DFT results

Cd4SSeTe2 (R3m, rhombohedral) (at 3 GPa) was studied in DFT-r2SCAN, where its unit-cell parameter a equals 4.050 Å, its c-axis lattice parameter equals 40.09 Å, its calculated density equals 7.139 g/cm3, its avg. NN distance r_NN equals 2.846 Å and its mean Cd-site bond distance (CN = 6) equals 2.876 Å. Within PET-OMAD-S (machine-learned potential), CaAuSb (Amm2) is found to have a frequency of the highest optical mode at Γ in the computed cell of 197.2 cm-1. Within DFT-r2SCAN, Cd2Si2PSbAs2 (C2) (+2% uniaxial strain along [010]) is found to have a calculated band gap of 0.87 eV. LiYF4 (P4/mmm, tetragonal) was studied in DFT-PBEsol (remark: doubtful: the cell is unstable against strain in DFT), where its C11 equals 169.2 GPa, its C12 equals 75.71 GPa, its C13 equals 21.35 GPa, its C33 equals 144.4 GPa and its C44 equals -52.40 GPa.